Relaxed structures from a DFT study of Ta at the Σ9 (221)[1-10] symmetric tilt grain boundary in fcc Ir

They can include metastable forms and reference structures, such as a clean host or a free molecule. Learned potentials proposed many of the starting structures, and made any amorphous part.

A periodic cell (Ir151Ta), relaxed in r2SCAN with the first 24 atoms held:
152
Lattice="5.4376 8.1564 0 -5.4376 8.1564 0 0 0 24.9579" pbc="T T T"
Ir -3.399 6.175 0.545
Ir -0.68 6.175 0.545
Ir 2.039 6.175 0.545
Ir -0.68 14.331 0.545
Ir -4.758 8.354 1.165
Ir -2.039 8.355 1.165
Ir 0.68 8.355 1.165
Ir 3.399 8.355 1.165
Ir -0.68 2.534 1.722
Ir -3.399 10.689 1.722
Ir -0.68 10.69 1.722
Ir 2.039 10.69 1.722
Ir -2.039 6.612 23.236
Ir 0.68 6.612 23.236
Ir 3.399 6.612 23.236
Ir 0.68 14.768 23.236
Ir -0.68 4.277 23.792
Ir 2.039 4.277 23.792
Ir -0.68 12.433 23.792
Ir 2.039 12.433 23.792
Ir 0.68 2.096 24.413
Ir -2.039 10.253 24.413
Ir 0.68 10.253 24.413
Ir 3.399 10.253 24.413
Ir -2.04 4.754 2.398
Ir 0.68 4.754 2.399
Ir -2.04 12.911 2.399
Ir 0.679 12.911 2.399
Ir -3.398 7.017 3.053
Ir -0.68 7.017 3.053
Ir 2.038 7.018 3.054
Ir -0.68 15.174 3.054
Ir 0.678 1.136 3.673
Ir -2.039 9.294 3.672
Ir 0.68 9.293 3.672
Ir 3.4 9.293 3.673
Ir -0.68 3.391 4.302
Ir 2.037 3.39 4.3
Ir -0.681 11.546 4.309
Ir 2.04 11.548 4.3
Ir -2.04 5.657 4.971
Ir 0.678 5.657 4.971
Ir 3.396 5.658 4.969
Ir 0.679 13.813 4.97
Ir -3.399 7.94 5.593
Ir -0.68 7.942 5.597
Ir 2.041 7.94 5.593
Ir 4.758 7.938 5.601
Ir 0.678 2.03 6.232
Ir -2.042 10.184 6.234
Ir 0.683 10.184 6.234
Ir 3.4 10.186 6.232
Ir -0.681 4.272 6.874
Ir 2.038 4.274 6.874
Ir -0.681 12.423 6.853
Ir 2.039 12.43 6.875
Ir -2.039 6.56 7.497
Ir 0.681 6.56 7.497
Ir 3.399 6.558 7.497
Ir 0.68 14.715 7.498
Ir -3.386 8.843 8.144
Ir 2.027 8.842 8.143
Ir -0.679 8.832 8.168
Ir 4.758 8.82 8.171
Ir 0.68 2.913 8.803
Ir -2.039 11.079 8.804
Ir 0.678 11.079 8.803
Ir 3.397 11.069 8.803
Ir -3.404 5.198 9.42
Ir -0.681 5.202 9.416
Ir 2.044 5.198 9.419
Ir -0.68 13.35 9.417
Ir -4.743 7.454 10.069
Ir -2.038 7.468 10.06
Ir 0.678 7.469 10.06
Ir 3.383 7.454 10.068
Ir -0.68 1.495 10.787
Ir -3.414 9.661 10.764
Ir -0.68 9.692 10.759
Ir 2.054 9.659 10.766
Ir -2.036 3.859 11.299
Ir 0.676 3.86 11.299
Ir -2.047 12.049 11.308
Ir 0.686 12.048 11.309
Ir -3.368 6.046 11.923
Ir 2.007 6.046 11.923
Ir -0.681 6.051 11.932
Ta -0.681 14.254 11.967
Ir 0.688 2.006 13.039
Ir -2.037 10.149 13.02
Ir 0.679 10.149 13.02
Ir 3.392 10.162 13.04
Ir -3.407 7.967 13.639
Ir -0.68 7.968 13.639
Ir 2.046 7.967 13.637
Ir 4.759 8.013 13.665
Ir -2.04 5.635 14.203
Ir 0.677 5.635 14.203
Ir 3.365 5.632 14.205
Ir 0.709 13.788 14.206
Ir -0.681 3.413 14.893
Ir 2.042 3.411 14.886
Ir -0.682 11.565 14.884
Ir 2.034 11.568 14.887
Ir -2.039 9.299 15.532
Ir 0.679 9.298 15.532
Ir 0.69 1.156 15.566
Ir 3.388 9.312 15.566
Ir -0.68 15.178 16.15
Ir -3.399 7.035 16.164
Ir -0.68 7.025 16.156
Ir 2.039 7.035 16.164
Ir -2.041 4.772 16.79
Ir 0.682 4.772 16.79
Ir -2.032 12.926 16.795
Ir 0.672 12.926 16.795
Ir -0.68 2.503 17.464
Ir -3.396 10.658 17.459
Ir -0.68 10.655 17.455
Ir 2.036 10.658 17.459
Ir -4.76 8.368 18.088
Ir -2.038 8.37 18.084
Ir 0.678 8.37 18.084
Ir 3.399 8.368 18.088
Ir -3.4 6.124 18.722
Ir -0.68 6.124 18.72
Ir 2.04 6.124 18.722
Ir -0.68 14.28 18.727
Ir -2.039 3.879 19.361
Ir 0.68 3.879 19.361
Ir -2.039 12.033 19.361
Ir 0.68 12.033 19.361
Ir -0.68 1.591 19.988
Ir -3.398 9.748 19.985
Ir -0.68 9.746 19.983
Ir 2.039 9.748 19.986
Ir -4.758 7.48 20.657
Ir -2.04 7.479 20.655
Ir 0.679 7.48 20.655
Ir 3.398 7.48 20.658
Ir -3.4 5.223 21.282
Ir -0.68 5.223 21.281
Ir 2.039 5.223 21.282
Ir -0.68 13.381 21.285
Ir 0.681 2.947 21.903
Ir -2.039 11.103 21.902
Ir 0.68 11.103 21.902
Ir 3.398 11.103 21.904
Ir -3.398 8.838 22.557
Ir -0.679 8.838 22.556
Ir 2.039 8.838 22.557
Ir 4.759 8.838 22.557

A slab (Ir151Ta), relaxed in r2SCAN with the first 24 atoms held:
152
Lattice="5.4376 8.1564 0 -5.4376 8.1564 0 0 0 36.75" pbc="T T F"
Ir -2.041 6.624 16.655
Ir 0.678 6.623 16.655
Ir 3.397 6.624 16.655
Ir 0.678 14.78 16.655
Ir -0.682 4.281 17.218
Ir 2.037 4.28 17.218
Ir -0.681 12.437 17.218
Ir 2.037 12.437 17.218
Ir 0.678 2.099 17.826
Ir -2.041 10.255 17.826
Ir 0.678 10.255 17.826
Ir 3.397 10.255 17.826
Ir -3.401 6.177 18.92
Ir -0.682 6.177 18.92
Ir 2.037 6.177 18.92
Ir -0.681 14.333 18.92
Ir -4.76 8.358 19.527
Ir -2.041 8.359 19.527
Ir 0.678 8.359 19.527
Ir 3.397 8.359 19.527
Ir -0.682 2.546 20.09
Ir -3.401 10.701 20.09
Ir -0.681 10.702 20.09
Ir 2.037 10.702 20.09
Ir 0.678 1.945 6.501
Ir -2.041 10.101 6.502
Ir 0.678 10.101 6.501
Ir 3.397 10.101 6.501
Ir -3.401 7.926 7.084
Ir -0.683 7.926 7.084
Ir 2.036 7.926 7.084
Ir 4.755 7.926 7.084
Ir -2.043 5.709 7.699
Ir 0.675 5.709 7.699
Ir 3.394 5.709 7.699
Ir 0.675 13.865 7.699
Ir -0.682 3.439 8.208
Ir 2.037 3.439 8.208
Ir -0.682 11.595 8.208
Ir 2.036 11.595 8.208
Ir 0.679 1.146 8.962
Ir -2.04 9.302 8.962
Ir 0.679 9.302 8.962
Ir 3.398 9.302 8.962
Ir -3.4 7.008 9.602
Ir -0.681 7.008 9.602
Ir 2.038 7.008 9.602
Ir -0.681 15.164 9.602
Ir -2.039 4.743 10.197
Ir 0.68 4.743 10.197
Ir -2.039 12.9 10.197
Ir 0.68 12.899 10.197
Ir -0.681 2.491 10.86
Ir -3.4 10.648 10.86
Ir -0.681 10.648 10.86
Ir 2.038 10.648 10.86
Ir -4.762 8.377 11.476
Ir -2.043 8.378 11.476
Ir 0.676 8.377 11.476
Ir 3.395 8.377 11.476
Ir -3.401 6.125 12.144
Ir -0.682 6.125 12.144
Ir 2.037 6.125 12.144
Ir -0.682 14.281 12.145
Ir -2.04 3.884 12.763
Ir 0.679 3.884 12.763
Ir -2.04 12.04 12.763
Ir 0.679 12.04 12.763
Ir -0.682 1.597 13.4
Ir -3.4 9.753 13.4
Ir -0.682 9.753 13.401
Ir 2.037 9.753 13.4
Ir -4.76 7.478 14.069
Ir -2.042 7.478 14.069
Ir 0.677 7.478 14.069
Ir 3.396 7.478 14.069
Ir -3.401 5.225 14.696
Ir -0.683 5.225 14.695
Ir 2.036 5.225 14.696
Ir -0.683 13.382 14.695
Ir 0.678 2.956 15.317
Ir -2.04 11.113 15.318
Ir 0.678 11.113 15.318
Ir 3.397 11.112 15.318
Ir -3.401 8.846 15.959
Ir -0.682 8.847 15.961
Ir 2.038 8.846 15.959
Ir 4.756 8.847 15.961
Ir -2.041 4.769 20.785
Ir 0.678 4.769 20.786
Ir -2.043 12.926 20.781
Ir 0.68 12.926 20.781
Ir -3.4 7.032 21.425
Ir -0.681 7.033 21.428
Ir 2.039 7.033 21.425
Ir -0.681 15.189 21.43
Ir 0.676 1.148 22.047
Ir 3.398 9.304 22.047
Ir -2.043 9.302 22.053
Ir 0.68 9.302 22.052
Ir -0.682 3.399 22.677
Ir 2.037 3.401 22.678
Ir -0.682 11.548 22.654
Ir 2.038 11.557 22.678
Ir -2.042 5.676 23.347
Ir 0.68 5.676 23.348
Ir 3.399 5.677 23.343
Ir 0.677 13.834 23.343
Ir -3.385 7.974 23.962
Ir -0.68 7.963 23.988
Ir 2.026 7.974 23.962
Ir 4.758 7.959 23.983
Ir 0.682 2.043 24.605
Ir -2.038 10.204 24.612
Ir 0.676 10.204 24.611
Ir 3.393 10.2 24.605
Ir -0.681 4.298 25.278
Ir 2.044 4.3 25.272
Ir -0.681 12.461 25.252
Ir 2.031 12.457 25.272
Ir -2.04 6.562 25.889
Ir 0.68 6.563 25.89
Ir 3.399 6.567 25.885
Ir 0.678 14.724 25.884
Ir -3.41 8.791 26.543
Ir 2.052 8.792 26.542
Ir 4.759 8.818 26.546
Ir -0.679 8.822 26.552
Ir 0.687 2.923 27.146
Ir -2.028 11.101 27.15
Ir 0.67 11.1 27.15
Ir 3.391 11.08 27.145
Ir -3.415 5.224 27.791
Ir -0.679 5.23 27.785
Ir 2.056 5.223 27.792
Ta -0.68 13.371 27.863
Ir -4.755 7.51 28.544
Ir -2.043 7.526 28.533
Ir 0.68 7.526 28.532
Ir 3.392 7.513 28.546
Ir -0.683 1.626 29.038
Ir -3.39 9.809 29.045
Ir 2.026 9.808 29.045
Ir -0.683 9.795 29.061
Ir -2.019 3.847 29.662
Ir 0.655 3.846 29.663
Ir -2.039 11.999 29.697
Ir 0.675 11.999 29.698
Ir -3.4 6.022 30.248
Ir -0.681 6.028 30.239
Ir 2.039 6.023 30.247
Ir -0.68 14.191 30.288

A slab (Ir151Ta), relaxed in r2SCAN with the first 24 atoms held:
152
Lattice="5.4376 8.1564 0 -5.4376 8.1564 0 0 0 36.75" pbc="T T F"
Ir -2.041 6.624 16.655
Ir 0.678 6.623 16.655
Ir 3.397 6.624 16.655
Ir 0.678 14.78 16.655
Ir -0.682 4.281 17.218
Ir 2.037 4.28 17.218
Ir -0.681 12.437 17.218
Ir 2.037 12.437 17.218
Ir 0.678 2.099 17.826
Ir -2.041 10.255 17.826
Ir 0.678 10.255 17.826
Ir 3.397 10.255 17.826
Ir -3.401 6.177 18.92
Ir -0.682 6.177 18.92
Ir 2.037 6.177 18.92
Ir -0.681 14.333 18.92
Ir -4.76 8.358 19.527
Ir -2.041 8.359 19.527
Ir 0.678 8.359 19.527
Ir 3.397 8.359 19.527
Ir -0.682 2.546 20.09
Ir -3.401 10.701 20.09
Ir -0.681 10.702 20.09
Ir 2.037 10.702 20.09
Ir 0.678 1.945 6.501
Ir -2.041 10.101 6.501
Ir 0.678 10.101 6.501
Ir 3.397 10.101 6.501
Ir -3.402 7.926 7.083
Ir -0.683 7.926 7.083
Ir 2.036 7.926 7.083
Ir 4.755 7.926 7.083
Ir -2.043 5.709 7.698
Ir 0.675 5.709 7.698
Ir 3.394 5.709 7.698
Ir 0.675 13.866 7.698
Ir -0.682 3.439 8.207
Ir 2.036 3.439 8.208
Ir -0.682 11.596 8.208
Ir 2.036 11.596 8.207
Ir 0.679 1.146 8.962
Ir -2.04 9.303 8.962
Ir 0.679 9.302 8.962
Ir 3.398 9.303 8.962
Ir -3.4 7.008 9.602
Ir -0.681 7.008 9.602
Ir 2.038 7.008 9.602
Ir -0.681 15.165 9.602
Ir -2.039 4.743 10.197
Ir 0.68 4.743 10.197
Ir -2.039 12.9 10.197
Ir 0.68 12.9 10.197
Ir -0.682 2.491 10.86
Ir -3.4 10.648 10.86
Ir -0.681 10.648 10.86
Ir 2.037 10.648 10.86
Ir -4.762 8.378 11.476
Ir -2.043 8.378 11.475
Ir 0.676 8.378 11.476
Ir 3.395 8.378 11.476
Ir -3.401 6.125 12.144
Ir -0.682 6.125 12.144
Ir 2.037 6.125 12.144
Ir -0.682 14.281 12.144
Ir -2.04 3.884 12.763
Ir 0.679 3.884 12.762
Ir -2.04 12.04 12.763
Ir 0.679 12.04 12.762
Ir -0.682 1.597 13.4
Ir -3.4 9.754 13.4
Ir -0.682 9.753 13.4
Ir 2.037 9.753 13.4
Ir -4.76 7.478 14.069
Ir -2.042 7.479 14.069
Ir 0.677 7.478 14.07
Ir 3.396 7.478 14.069
Ir -3.402 5.225 14.696
Ir -0.683 5.225 14.695
Ir 2.036 5.225 14.695
Ir -0.683 13.382 14.695
Ir 0.678 2.956 15.317
Ir -2.04 11.113 15.318
Ir 0.678 11.112 15.317
Ir 3.397 11.113 15.318
Ir -3.401 8.847 15.96
Ir -0.682 8.847 15.96
Ir 2.037 8.847 15.96
Ir 4.755 8.847 15.96
Ir -2.041 4.768 20.785
Ir 0.678 4.766 20.776
Ir -2.041 12.925 20.787
Ir 0.677 12.921 20.777
Ir -3.404 7.031 21.431
Ir -0.677 7.031 21.43
Ir 2.038 7.037 21.424
Ir -0.681 15.194 21.424
Ir -2.042 9.298 22.026
Ir 0.678 1.148 22.054
Ir 0.677 9.304 22.054
Ir 3.396 9.304 22.052
Ir -0.68 3.4 22.679
Ir 2.04 3.4 22.678
Ir -0.684 11.557 22.679
Ir 2.036 11.557 22.678
Ir 0.67 5.684 23.324
Ir 3.397 5.673 23.344
Ir 0.688 13.841 23.323
Ir -2.04 5.675 23.351
Ir -3.397 7.963 23.991
Ir -0.682 7.962 23.99
Ir 2.036 7.959 23.986
Ir 4.76 7.959 23.987
Ir 0.684 2.046 24.604
Ir -2.04 10.208 24.609
Ir 0.673 10.203 24.604
Ir 3.397 10.203 24.608
Ir -0.679 4.292 25.274
Ir 2.039 4.3 25.265
Ir 2.036 12.448 25.273
Ir -0.682 12.457 25.266
Ir 0.692 6.541 25.877
Ir -2.04 6.566 25.888
Ir 3.398 6.565 25.89
Ir 0.665 14.698 25.877
Ir -3.391 8.821 26.548
Ir -0.685 8.821 26.547
Ir 2.034 8.821 26.549
Ir 4.765 8.821 26.549
Ir 0.666 11.09 27.15
Ir 3.399 11.09 27.147
Ir 0.693 2.933 27.15
Ta -2.039 11.077 27.225
Ir -3.402 5.235 27.784
Ir -0.679 5.235 27.784
Ir 2.042 5.215 27.791
Ir -0.684 13.371 27.79
Ir -4.75 7.546 28.536
Ir -2.04 7.53 28.546
Ir 0.669 7.547 28.539
Ir 3.397 7.524 28.529
Ir -0.693 1.641 29.047
Ir 2.045 9.797 29.047
Ir -3.402 9.785 29.093
Ir -0.683 9.784 29.093
Ir -2.042 3.858 29.654
Ir 0.685 3.859 29.675
Ir -2.041 12.011 29.692
Ir 0.67 12.016 29.675
Ir -3.404 6.034 30.242
Ir -0.677 6.035 30.242
Ir 2.024 6.063 30.243
Ir -0.667 14.219 30.243

A slab (Ir151Ta), relaxed in r2SCAN with the first 24 atoms held:
152
Lattice="5.4376 8.1564 0 -5.4376 8.1564 0 0 0 36.75" pbc="T T F"
Ir -2.041 6.624 16.655
Ir 0.678 6.623 16.655
Ir 3.397 6.624 16.655
Ir 0.678 14.78 16.655
Ir -0.682 4.281 17.218
Ir 2.037 4.28 17.218
Ir -0.681 12.437 17.218
Ir 2.037 12.437 17.218
Ir 0.678 2.099 17.826
Ir -2.041 10.255 17.826
Ir 0.678 10.255 17.826
Ir 3.397 10.255 17.826
Ir -3.401 6.177 18.92
Ir -0.682 6.177 18.92
Ir 2.037 6.177 18.92
Ir -0.681 14.333 18.92
Ir -4.76 8.358 19.527
Ir -2.041 8.359 19.527
Ir 0.678 8.359 19.527
Ir 3.397 8.359 19.527
Ir -0.682 2.546 20.09
Ir -3.401 10.701 20.09
Ir -0.681 10.702 20.09
Ir 2.037 10.702 20.09
Ir 0.682 1.942 6.502
Ir -2.037 10.099 6.502
Ir 0.682 10.099 6.502
Ir 3.401 10.099 6.502
Ir -3.398 7.923 7.083
Ir -0.679 7.923 7.083
Ir 2.04 7.923 7.083
Ir 4.759 7.923 7.083
Ir -2.04 5.706 7.699
Ir 0.679 5.706 7.699
Ir 3.398 5.706 7.698
Ir 0.679 13.863 7.698
Ir -0.679 3.437 8.208
Ir 2.04 3.437 8.208
Ir -0.679 11.593 8.208
Ir 2.04 11.593 8.208
Ir 0.682 1.143 8.962
Ir -2.036 9.3 8.962
Ir 0.683 9.3 8.962
Ir 3.401 9.3 8.962
Ir -3.396 7.006 9.603
Ir -0.678 7.006 9.603
Ir 2.041 7.006 9.603
Ir -0.678 15.162 9.602
Ir -2.036 4.741 10.197
Ir 0.683 4.741 10.197
Ir -2.035 12.897 10.197
Ir 0.683 12.897 10.197
Ir -0.678 2.489 10.86
Ir -3.397 10.645 10.86
Ir -0.678 10.645 10.86
Ir 2.04 10.645 10.86
Ir -4.759 8.375 11.476
Ir -2.04 8.376 11.476
Ir 0.679 8.375 11.476
Ir 3.398 8.375 11.476
Ir -3.398 6.123 12.144
Ir -0.679 6.123 12.145
Ir 2.04 6.123 12.144
Ir -0.679 14.279 12.144
Ir -2.038 3.882 12.763
Ir 0.681 3.882 12.763
Ir -2.038 12.038 12.763
Ir 0.681 12.039 12.763
Ir -0.68 1.595 13.4
Ir -3.398 9.752 13.4
Ir -0.679 9.752 13.4
Ir 2.039 9.752 13.401
Ir -4.759 7.477 14.07
Ir -2.04 7.477 14.07
Ir 0.679 7.477 14.07
Ir 3.398 7.476 14.07
Ir -3.4 5.224 14.695
Ir -0.681 5.224 14.695
Ir 2.038 5.223 14.695
Ir -0.681 13.38 14.695
Ir 0.679 2.955 15.318
Ir -2.039 11.112 15.318
Ir 0.679 11.111 15.318
Ir 3.398 11.112 15.318
Ir -3.4 8.846 15.961
Ir -0.681 8.846 15.961
Ir 2.038 8.846 15.961
Ir 4.757 8.846 15.961
Ir -2.041 4.769 20.785
Ir 0.678 4.768 20.784
Ir -2.041 12.923 20.79
Ir 0.678 12.926 20.783
Ir -3.401 7.036 21.428
Ir -0.68 7.035 21.428
Ir 2.038 7.035 21.428
Ir -0.681 15.191 21.428
Ir 0.676 1.144 22.048
Ir 0.679 9.3 22.048
Ir -2.041 9.303 22.051
Ir 3.397 9.302 22.056
Ir -0.683 3.4 22.674
Ir 2.033 3.399 22.68
Ir -0.678 11.556 22.679
Ir 2.039 11.556 22.674
Ir -2.041 5.675 23.346
Ir 0.68 5.678 23.349
Ir 3.397 5.664 23.328
Ir 0.677 13.834 23.348
Ir -3.4 7.962 23.984
Ir -0.678 7.962 23.984
Ir 2.039 7.958 23.987
Ir 4.757 7.958 23.986
Ir 0.689 2.056 24.587
Ir -2.041 10.204 24.608
Ir 0.669 10.213 24.587
Ir 3.398 10.198 24.603
Ir -0.68 4.296 25.275
Ir 2.039 4.306 25.275
Ir -0.683 12.462 25.274
Ir 2.036 12.453 25.274
Ir -2.039 6.566 25.891
Ir 0.679 6.569 25.892
Ir 3.398 6.582 25.901
Ir 0.679 14.725 25.893
Ir -3.397 8.821 26.549
Ir -0.679 8.82 26.55
Ir 2.041 8.811 26.56
Ir 4.759 8.811 26.558
Ir 0.675 2.913 27.128
Ir 0.684 11.069 27.128
Ir 3.399 11.074 27.148
Ir -2.039 11.086 27.153
Ir -3.402 5.219 27.79
Ir -0.675 5.219 27.791
Ir 2.046 5.239 27.798
Ir -0.686 13.394 27.798
Ir -4.736 7.514 28.545
Ir -2.04 7.528 28.543
Ir 0.657 7.513 28.544
Ta 3.398 7.499 28.594
Ir -3.419 9.792 29.046
Ir -0.663 9.793 29.045
Ir -0.685 1.644 29.051
Ir 2.04 9.802 29.053
Ir -2.04 3.843 29.664
Ir 0.677 3.855 29.666
Ir -2.04 12.009 29.672
Ir 0.678 12.011 29.666
Ir -3.388 6.028 30.246
Ir -0.688 6.028 30.248
Ir 2.055 6.004 30.296
Ir -0.696 14.161 30.295
